According to MACE-MPA-0 (machine-learned potential), LaFeSi2 (space group Cmcm) has a volume of 18.1 Å³/atom.

According to EAM (force field), AgCu$_{3}$ (space group R$\bar{3}$m) has a volume of 13.4 Å³/atom.